Calculated properties

* C14N2H6TeSe (P1): rVV10 (remark: doubtful: the cell isn't fully relaxed) calculated VBM–CBM gap 1.53 eV
* Cd2SnSe3S (Cm), +1.2% uniaxial deformation along [001]: r2SCAN electron effective mass m* 0.19 m₀
* Sr6IrO (P-31m), +0.8% uniaxial deformation along [0001]: r2SCAN+SOC V/N 40.5 Å3/atom
* Co2CuAl3 (P4/mmm), +1.5% biaxial strain in the (100) plane: r2SCAN+rVV10 V/N 11.9 Å3/atom
* Be3HgS4 (P-43m): PBEsol static k value 9.8
* Nb4W2Mo3 (P-3m1): HSE06 (remark: doubtful: it includes the strain energy of another functional's geometry) formation energy -0.11 eV atom⁻¹
* VRuCoAl (P4mm), on the lattice of VRuCoGa: AM05 DOS within ~0.2 eV of E_F 0.884 states/eV per atom, average band velocity magnitude at E_F 1.643 10⁵ m/s, spin polarization P close to the Fermi level 34.85 %, largest on-site spin moment 0.603 μB
* MgPbSe2 (I-42d): r2SCAN harmonic mean of the directional hole effective masses 0.699 m₀
* Zr2YSe4 (P2/m): PBEsol V/N 23.7 Å3/atom
* In3B5P6As2 (R3m): r2SCAN DOS within ~0.4 eV of E_F 0.199 states/eV per atom
* Pt7In3 (C2/m), -0.8% uniaxial deformation along [010]: PBEsol calculated VBM–CBM gap 0.00 eV
* LaAlRu2O6 (R3): SevenNet-0 (machine-learned potential) formation energy -1.95 eV atom⁻¹
* CaIrPd (Imma): r2SCAN+rVV10 V/N 18.0 Å3/atom
* Ir2SbAsS2 (P2_1), applied [100]–[010] shear of +6.75%: HSE06 calculated E_g^dir 2.305 eV, harmonic mean of the directional hole effective masses 0.397 m₀, E(ε) − E(0) 23.15 meV atom⁻¹, shear stress 6.319 GPa
* M'-yttrium tantalate, applied [010]–[001] shear of +3.6%: HSE06+BSE E_B of the lowest-lying direct exciton 1.083 eV, spectral position of the lowest-energy bright exciton 5.478 eV, refractive index at λ = 589 nm from the Bethe–Salpeter equation 2.184
* Ni4VSi3 (Cmm2): OFR2 calculated VBM–CBM gap 0.00 eV
* Ru2PtAl3 (P4/mmm), at 10 GPa: r2SCAN DOS within ~0.2 eV of E_F 0.407 states/eV per atom
* In6Al2O (Fm-3m): HSE06 (remark: doubtful: it includes the strain energy of another functional's geometry) formation energy 0.00 eV atom⁻¹
* PbCd4Se5 (Imm2), -3% uniaxial deformation along [001]: r2SCAN (remark: doubtful) harmonic mean of the directional hole effective masses 3.023 m₀
* ordered Al4.5In1.5N (P-3m1): PBEsol (remark: doubtful: the cell is unstable against strain in DFT) C11 91.33 GPa, C12 89.23 GPa, C13 63.29 GPa, C33 103.8 GPa, C44 26.29 GPa
* Nb3Mo2Cu (Cmmm): MACE-MPA-0 (machine-learned potential) (remark: without LO-TO splitting) highest optical phonon frequency at Γ 222 cm⁻¹
* VAl2 (I4/mmm): LDA (remark: not the ground state) DOS within ~0.2 eV of E_F 1.192 states/eV per atom, average band velocity magnitude at E_F 2.391 10⁵ m/s, largest on-site spin moment 0.001 μB
* CoNiFe6 (Cmmm), applied [010]–[100] shear of +2.25%: HSE06 calculated VBM–CBM gap 0.00 eV
* CoRh3Cu4Al8 (Imm2), (001) plane strained biaxially by +1.5%, remaining dimensions unchanged: r2SCAN DOS within ~0.4 eV of E_F 0.131 states/eV per atom, average of the two in-plane principal stresses (tension taken as positive) 5.908 GPa